grain boundary diffusion of Ga along the Σ3(111)[11̄0] symmetric tilt boundary of fcc Cu by DFT (r2SCAN) (remark: this method missed its lab check) => energy of the substitutional Ga above the most stable state of Ga there 0.00 eV, energy of the pair of substitutional Ga and a vacancy on Cu sites above the most stable state of Ga there 1.04 eV
Co (Fm-3m), N-N pair (interstitial N), 108-site supercell, 3.66 Å apart, sharing 1 host neighbour, each N beside 6 Co by DFT (r2SCAN) => magnetic moment of N 0.00 μB
low quartz (silica), H–vacancy complex (Hᵢ–V_{Si}), μ_tot(q = -2) = 1 μB, μ_tot(q = -3) = 0 μB, q = -3 in a metastable atomic configuration by HISS (remark: one charge is never the lowest (negative U); an unsure charge correction; such values missed their lab check) => relaxation energy (charge -2, from the geometry of charge -3) 1.79 eV, relaxation energy (charge -3, from the geometry of charge -2) 2.67 eV
amorphous In-Ga mixed oxide with a molar In-to-Ga ratio of 1:5, Ga atom (bonded to 4 O; 2.23 Å from the defect) at interstitial H (charge -1; as H on metal; nearest metals Ga at 1.5 Å, Ga at 2.2 Å, Ga at 2.6 Å, Ga at 3.2 Å and Ga at 3.3 Å) by DFT (r2SCAN) (remark: not checked against measurements; a learned potential made the glass; usually not the lowest form at this charge; without the cell's charged background, about 0.2 eV higher per unit of positive charge; with the core hole its sign may differ) => initial-state Ga 1s binding-energy shift (relative to its element's mean in the defect-free film) 0.02 eV, initial-state Ga 1s binding-energy shift (relative to the same atom without the defect) 0.17 eV
GeO₂(110) (rutile, P4_2/mnm, clean surface), etch step PF3(g) → F (on 1 Ge) + PF2 (on 1 O) (PF3 breaking its P-F bond), A_cell = 1.07 nm² by r2SCAN+rVV10 (remark: sensitive to the slab's thickness; charges from the smooth valence density) => total Bader charge of the atoms that came from the gas (at the transition state) -0.02 e, total Bader charge of the atoms that came from the gas (with the products adsorbed) 0.06 e
aqueous HF₂⁻ etching of the Si–Si bond in Si(OH)₃-SiH₂PH₂, a cluster model of P-doped Si, associative pathway, 3 additional explicit waters, etchant concentration 1 mol/L by PBE0-D3(BJ)/SMD//B3LYP-D4 (remark: this method missed its lab check; in ωB97M-V/SMD it lies below a neighboring minimum, so is no barrier from that side) => Gibbs energy of the third transition state relative to the separated reactants (H transfer, 25 °C) 28.6 kJ/mol
diamond cubic Si (Fd-3m), Pt on Si's site next to interstitial Li, charge 0, spin 1/2, about C1 symmetry, nucleus: Si with 1 Pt at 2.34 Å, 3 Si at 2.37 to 2.38 Å and 1 Li at 2.66 Å, 2.34 Å from the atom with the most spin by r2SCAN on HSE06 geometries (remark: the ground state is unsure; rough, as it's sensitive to the k-mesh; the isotropic part lacks core polarization) => isotropic ²⁹Si hyperfine coupling a 28.6 MHz, axial ²⁹Si hyperfine coupling b (A∥ = a + 2b) 1.71 MHz
tungsten disulfide (P6₃/mmc, hexagonal), 2H structure, (101̄0)[1̄21̄0] shear strain applied, other strain components free to relax by r2SCAN+rVV10 => volume change (at 1.4% shear strain) 0.0 %, volume change (at 3.5% shear strain) 0.1 %, volume change (at 7% shear strain) 0.3 %, volume change (at 10.5% shear strain) 0.5 %